| crystal | case | method | remark | result |
|---|---|---|---|---|
| amorphous In-Ga-Zn oxide (In:Ga:Zn = 1:3:6) | O atom (bonded to 3 Ga and 1 Zn; 3.14 Å from the defect) at an O vacancy holding one H (charge +1; as H on metal; the missing O was bonded to 1 Ga and 3 Zn; nearest metals Zn at 1.8 Å, Zn at 1.9 Å, Zn at 2.3 Å, Ga at 2.8 Å and Zn at 3.3 Å) | HSE06 on r2SCAN geometries | such values missed their lab check; a learned potential made the glass | ¹⁷O C_Q 1.66 MHz |
| amorphous InGaZnO4 of low density (4.75 g/cm³) | O atom (bonded to 1 In and 2 Zn; 2.92 Å from the defect) at an O vacancy (charge 0; the missing O was bonded to 2 Ga and 1 Zn; nearest metals Zn at 1.3 Å, Ga at 1.6 Å, Ga at 1.7 Å, Ga at 3.5 Å and In at 3.8 Å) | HSE06 on r2SCAN geometries | such values missed their lab check; a learned potential made the glass | ¹⁷O C_Q 5.01 MHz |
| a-In–Ga–Zn–O with cation ratio In:Ga:Zn = 4:1:1 | O atom (bonded to 3 In and 1 Ga; 3.82 Å from the defect) at interstitial H (charge -1; as a hydroxyl; nearest metals In at 2.3 Å, Zn at 2.4 Å, In at 2.6 Å, In at 2.7 Å and In at 3.4 Å) | r2SCAN meta-GGA | such values missed their lab check; a learned potential made the glass; it may ionize in a larger cell; metals trap two of the electrons, and in HSE06 such forms are almost never as stable as charge +1; includes a lasting rearrangement of the glass | ¹⁷O C_Q 2.68 MHz; EFG tensor asymmetry 0.59 |
| a-In–Ga–Zn–O with cation ratio In:Ga:Zn = 1:1:2 | O atom (bonded to 1 In, 1 Ga and 2 Zn; 3.03 Å from the defect) at an O vacancy holding two H (charge 0; as two H on metals; the missing O was bonded to 3 In and 1 Zn; nearest metals In at 2.1 Å, Zn at 2.3 Å, In at 2.5 Å, In at 2.6 Å and Zn at 3.4 Å) | r2SCAN meta-GGA | such values missed their lab check; a learned potential made the glass; includes a lasting rearrangement of the glass | ¹⁷O C_Q -3.08 MHz; EFG tensor asymmetry 0.48 |
| non-crystalline Ga-Zn oxide of metal composition Ga:Zn = 1:5 | O atom (bonded to 1 Ga and 3 Zn; 3.64 Å from the defect) at interstitial H (charge -1; as H on metal; nearest metals Zn at 1.7 Å, Zn at 2.0 Å, Zn at 2.2 Å, Zn at 3.0 Å and Ga at 3.2 Å) | LAK on r2SCAN geometries | such values missed their lab check; a learned potential made the glass; usually not the lowest form at this charge | ¹⁷O C_Q 2.69 MHz |
| non-crystalline In-Zn oxide of metal composition In:Zn = 1:1 | O atom (bonded to 2 In and 2 Zn; 3.98 Å from the defect) at interstitial H (charge -1; as H on metal; nearest metals In at 2.0 Å, In at 2.0 Å, Zn at 2.8 Å, In at 2.9 Å and In at 3.8 Å) | HSE06 on r2SCAN geometries | such values missed their lab check; a learned potential made the glass; usually not the lowest form at this charge | ¹⁷O C_Q 2.05 MHz |
| a-In–Ga–Zn–O with cation ratio In:Ga:Zn = 4:2:3 | O atom (bonded to 1 In, 2 Ga and 1 Zn at 1.85 to 2.32 Å), no defects, quench #1 | r2SCAN meta-GGA | such values missed their lab check; a learned potential made the glass | ¹⁷O C_Q 3.85 MHz; EFG tensor asymmetry 0.56 |
| non-crystalline In-Ga oxide of metal composition In:Ga = 3:1 | O atom (bonded to 4 In; 2.62 Å from the defect) at an O vacancy holding two H (charge 0; as two H on metals; the missing O was bonded to 3 In; nearest metals In at 1.9 Å, In at 2.1 Å, In at 2.1 Å, In at 3.7 Å and In at 3.7 Å) | LAK on r2SCAN geometries | such values missed their lab check; a learned potential made the glass | ¹⁷O C_Q -2.46 MHz |